HSE06 on r2SCAN+rVV10 geometries gives GaN (wurtzite), Er content 50% of cation sites (stress-free, single Ga24Er24N48 special quasirandom structure, lowest-barrier path found without constraints for polarization reversal in 48 formula units) (remark: the saddle is unconfirmed; 4f levels left out) a calculated band gap (at the transition state) of 2.54 eV. PBEsol on HSE06 geometries predicts that an oxygen-site vacancy in hexagonal La2O3 (charge -2, spin 1, on the O site with 4 La at a mean 2.39 Å, about C3v symmetry) has a net spin on all the La atoms of 1.24 electrons and a net spin on all the O atoms of 0.76 electrons. CCSD(T)//PBE0-D3(BJ) predicts that the gas-phase reaction [Zn(NMe2)2]2 → 2 Zn(NMe2)2 (remark: not checked against measurements) has a dissociation enthalpy at 298 K of 171.1 kJ/mol. r²SCAN predicts that a silicon-on-hafnium substitution in monoclinic HfO2 (No. 14) (lowest formation energy configuration for each q) (remark: not checked against measurements) has a relaxation volume (charge 0) of 0.7 Å³, a slope of the formation energy with tensile biaxial strain in the (001) plane (charge 0) of 91 meV/% and a slope of the formation energy with tensile strain under uniaxial stress along [100] (charge 0) of -40 meV/%. r2SCAN+rVV10 gives the reaction HfCl4 → HfCl3* + Cl* at a full inhibitor layer of iodoethane (bound by EtI → C2H4* + I* + ½ H2; 2.7 per nm²), less one molecule per cell, on bare W(110) (1.48 nm² cell) (remark: not checked against measurements; the inhibitors move aside, over an unknown barrier; the reference layer relaxed to a lower form) a reaction energy (from the separated reactants to the adsorbed products) of -2.27 eV. HISS gives missing O atom near the interface of amorphous Al2O3 with amorphous InGa3Zn2O8 (0.7 Å into the amorphous Al2O3 from interface 1, total charge +1, reaction: H in the O vacancy → the vacancy + H on a nearby anion) (remark: one path at one site in one model; not checked against measurements) a forward barrier of 2.94 eV, a reverse barrier of 0.33 eV and a reaction energy (final less initial state) of 2.61 eV. transition-state theory on r2SCAN+rVV10 predicts that the reaction Si-H + HBr → Si-Br + H2 of one molecule with one Si-H bond in a-SiCN:H with 39 at.% H (modeled as Si36N22C28H54) (one representative scissile bond of 1.47 Å, first coordination shells: 1 H and 3 N around the attacked Si, 1 Si around the leaving H) (remark: not checked against measurements; the glass is a bond-switching model; may be several orders of magnitude too high; no tunnelling or back reaction) has a log10 of the rate constant in s⁻¹ (once the molecule is beside the bond, 25 °C) of -11.3 and a log10 of the rate per bond in s⁻¹ (in equilibrium with the gas at 1 bar, 25 °C) of -11.3. HSE06 ΔSCF on r2SCAN geometries gives an O atom (neighbours Ga at 1.90 Å (which has 4 O), Ga at 1.93 Å (5 O), In at 2.06 Å (4 O); 2.32 Å from the defect) at an O vacancy (charge +2; the missing O was bonded to 1 In, 1 Ga and 1 Zn; nearest metals Ga at 2.1 Å, In at 2.4 Å, Zn at 2.4 Å, Zn at 2.8 Å and In at 3.2 Å) in a-InGaZnO4 at a low density of 5.24 g/cm³ (remark: not checked against measurements; a learned potential made the glass; without the cell's charged background, about 0.2 eV higher per unit of positive charge) a core-level O 1s binding-energy shift (relative to its element's mean in the defect-free film) of 0.43 eV. r²SCAN predicts that interstitial Cu at the (4,2) single Shockley stacking fault on the (0001) plane of C1 Si1 (No. 186) (polytype 6H, Zhdanov numbers along the outward normal of the Si face, net charge +1) has a Bader charge of Cu (on the lowest site in or beside the fault) of 0.32 e, a distance from Cu to its nearest atom (on the lowest site in or beside the fault) of 1.962 Å, a Bader charge of Cu (far from the fault) of 0.32 e and a distance from Cu to its nearest atom (far from the fault) of 1.963 Å. HSE gives wurtzite Al0.83Sc0.17N with Ga on 8.33% of the cation sites (stress-free, one quasi-random Al36Sc8Ga4N48 cell) (remark: this method missed its lab check) a calculated band gap (counting any defect levels) of 5.09 eV. r²SCAN predicts that the fcc Ir(111)/Ti-terminated rocksalt TiN(111)/fcc Ir(111) heterostructure with a TiN thickness of 7 atomic planes (layers named in order from the bottom, domain matching 16:13:16 in surface cells, strain within 0.5%, close-packed rows offset in azimuth by 14° then 14° relative to the preceding layer, one lead twinned relative to the other) (remark: an idealized interface) has a net Bader charge per area of the lower Ir of -8.2 e/nm², a net Bader charge per area of the TiN of 16.5 e/nm² and a net Bader charge per area of the upper Ir of -8.2 e/nm². RPBE//rev-vdW-DF2 predicts that an adlayer of MoCp on Si-terminated hexagonal MoSi2(10-11) (1.78 nm² surface supercell) (remark: not checked against measurements; the surface itself rearranges) has a mean formation energy per adsorbate (3.4 per nm², against Mo(s), CH4(g) and H2(g)) of 6.03 eV and a mean formation energy per adsorbate (4.5 per nm², against Mo(s), CH4(g) and H2(g)) of 6.88 eV. rev-vdW-DF2//r2SCAN+rVV10 gives the reaction Hf(MeCp)2Me(OMe) → Hf(MeCp)2(OMe)* + Me* (Hf(MeCp)2Me(OMe) = methoxo(methyl)bis(methylcyclopentadienyl)hafnium) at a full inhibitor layer of butanethiol (bound by BuSH → C4H9S* + ½ H2; 6.1 per nm²), less one molecule per cell, on Cu(111) (clean surface) (1.48 nm² surface unit cell) (remark: not checked against measurements; a lower path may exist; a surface atom is drawn up, over an unknown barrier; an unconfirmed saddle) a transition-state energy (relative to the separated reactants) of 2.51 eV, an activation barrier (from the adsorbed state) of 3.10 eV and a shift of the transition-state energy by the inhibitor (inhibited less uninhibited surface, each at its best site) of 2.80 eV. r2SCAN+rVV10 gives ZB Al0.75Sc0.25N containing 8.33% lutetium (cation basis) (zero external stress, random alloy modelled by one Al32Sc12Lu4N48 SQS) (remark: not checked against measurements) an energy relative to the wurtzite phase of 118.7 meV per formula unit. r²SCAN gives a nitrogen interstitial in alpha-quartz SiO2 (charge -1, atom: N with 1 O at 1.46 Å and 2 Si at 1.70 Å, part of the defect) a Bader charge of N (ground state) of -1.43 e. r²SCAN predicts that a symmetric Ru(0001)/a-Al2O3/Ru(0001) capacitor structure (interface number 1) (remark: one small model of the interface; the same calculation in HSE06 failed its lab check on electron barriers) has a hole barrier from the Fermi level to the oxide's VBM of 2.31 eV. rev-vdW-DF2 gives the reaction AlH(N(CH3)2)2* → AlH(N(CH3)2)* + N(CH3)2* on Al-terminated θ-CuAl2(001) (remark: this method puts whole depositions too far uphill) a reaction energy (each species adsorbed separately) of 0.26 eV. r²SCAN predicts that copper diffusion by exchange with a vacancy in N3 Nb4 (No. 139) (replacing niobium, with a niobium-site vacancy as its partner) (remark: not checked against measurements; activation energies built on it missed their lab check) has a migration barrier (within the (001) plane) of 3.66 eV, a upper bound on the migration barrier (in all three dimensions) of 4.03 eV and a top of the highest hop in which the guest moves (above the lowest guest-vacancy pair) of 0.92 eV. PBE0-D3(BJ)//ωB97X-D3(BJ) gives the gas-phase dissociative electron attachment e⁻ + CF3CHFCHF2 → CHF2CFCF3 + H⁻ (parent molecule: 1,1,1,2,3,3-hexafluoropropane) (remark: not checked against measurements) a thermochemical threshold energy at 0 K of 3.51 eV. rev-vdW-DF2 gives the reaction Ni(cyclo[CCHCHCHCH])(CH2CHCH2)* → Ni(CH2CHCH2)* + cyclo[CCHCHCHCH]* on Ni/Si-terminated NiSi(111) (remark: this method puts whole depositions too far uphill) a reaction energy (each species adsorbed separately) of -0.64 eV. binary-encounter-Bethe (BEB) theory on Hartree-Fock orbitals with an ωB97M-V threshold gives gaseous GeCl(NH2) (name: amidochlorogermanium) (remark: not checked against measurements) a peak total electron-impact ionization cross section of 9.14 Å² and an electron energy at the peak of the ionization cross section of 67 eV. CCSD(T)//ωB97X-D3(BJ) predicts that gaseous MnCl(CO) (name: carbonylchloromanganese) (remark: not checked against measurements; spin-contaminated) has a vertical ionization energy of 7.44 eV, an adiabatic ionization energy of 6.96 eV and a vertical electron affinity of 1.12 eV. TASK gives an interstitial H atom near the interface of a SiO2 layer on Si(111) (9.0 Å on the Si side of interface 2, coordinated by 2 Si at charge +1 and by 1 Si at charge -1) (remark: one site in one model; the same calculation in HSE06 missed its lab check) an effective correlation energy U (charge 0) of -0.18 eV. B3LYP-D4/C-PCM with no outer waters gives [In(C3H4N2)(H2O)5]³⁺ in aqueous solution (octahedral, singlet, ligand bound by 1 ring N, protonated at ring N; ligand, in any protonation state: imidazole) a O-H bond length of the most positive H of 0.974 Å, a zero-point energy of 517.3 kJ/mol and a coordination number of In of 6. LAK on r2SCAN geometries predicts that 4H-SiC (P63mc) with Ga on 6.25% of the C sites (3.0×10²¹ cm⁻³) (periodic array of neutral dopants, site beside 4 Si (hexagonal), at the undoped r2SCAN lattice, site symmetry 3m, no spin-orbit coupling) (remark: not checked against measurements; another form is close in energy, and other methods may prefer it; the valence band edge is ill-defined) has a calculated mean energy of the minority-spin Ga p level in the gap (above the valence band edge) of 0.50 eV, a calculated bottom of the minority-spin Ga p level in the gap (above the valence band edge) of -0.54 eV, a calculated top of the minority-spin Ga p level in the gap (above the valence band edge) of 1.20 eV, a filling of the minority-spin Ga p level in the gap of 100 % and a share on Ga of the minority-spin Ga p level in the gap of 32 %. r²SCAN predicts that a cadmium-on-zirconium substitution in baddeleyite (ZrO2) (charge -2, atom: O with 2 Zr at 1.97 to 2.07 Å and 1 Cd at 2.20 Å, 2.2 Å from the defect) has a Bader charge of O (ground state) of -1.26 e and a change in the Bader charge of O (from the perfect crystal) of 0.04 e. r2SCAN-D4//ωB97X-D3(BJ) gives the gas-phase dissociation tBuBr → CH3CBr(CH2)CH3 + H (parent molecule: tert-butyl bromide) (remark: not checked against measurements) a bond dissociation energy at 0 K of 3.97 eV. HSE predicts that polar Pca2₁ ZrO2 containing Sm on 18.8% of cation sites together with compensating O-site vacancies on 4.69% of O sites (zero external stress, random alloy modelled by one Zr26Sm6O61 SQS) (remark: not checked against measurements; the polar phase is strongly distorted) has a Hill bulk modulus of 183 GPa and a Hill shear modulus of 79 GPa. r²SCAN gives an O atom (bonded to 2 In, 1 Ga and 1 Zn at 1.83 to 2.32 Å) in amorphous InGaZnO_x (In/Ga/Zn molar ratio 1/3/2) (no defects, quench #3) (remark: such values missed their lab check; a learned potential made the glass; the sign means little, as η is near 1) a quadrupole coupling C_Q of ¹⁷O of 3.72 MHz and a field-gradient asymmetry η of 0.98. r²SCAN predicts that a Mo(110)/monoclinic HfO2(010)/Mo(110) heterostructure with 5.6 added O atoms per nm² and Al replacing one Hf atom (within the monoclinic HfO2 layer, d = 3.3 Å from the electrode's outermost plane, interface 1, 7 O neighbours, 9.4×10¹³ cm^-2) (remark: one site in one model; includes another atom's leaving its site) has a number of Bader electrons that the electrode gains from the defect of -0.51, a length of the Al atom's shortest bond, to O of 1.79 Å and a Bader charge of the Al atom of 2.58 e. HSE predicts that a tantalum interstitial in O6 Pb2 Ti1 Zr1 (No. 160) (remark: a lower state may be missing; the guest may have taken a host atom's site; spin-orbit coupling matters here, and is left out; less sure for a partly filled d or f shell; an unsure finite-size correction; the host's gap is unsure; this method missed its lab check) has a transition level above valence band (+5/+4) of 2.39 eV and a transition level below conduction band (+5/+4) of 1.54 eV. rev-vdW-DF2 predicts that an interstitial H atom beneath the Ir(111) surface (most favorable subsurface site in the 2.15–4.3 Å depth range for the most weakly adsorbed atom at a coverage of 15.5 H atoms per nm² (9 per supercell), the rest left on the surface) (remark: this method missed its lab check on pure metals) has an energy relative to H on the surface of 1.34 eV.